Simulation summary

| compound | space group | functional | k (film, λ = 248 nm) | real part of the film's complex refractive index at 248 nm |
|---|---|---|---|---|
| Au1 Ca3 | Pnma, orthorhombic | r2SCAN, with independent particles | 1.00 | 1.70 |
| Ba2 Np1 O5 | C2/c, monoclinic | r2SCAN with the gap of HSE06, with independent particles | 0.03 | 2.40 |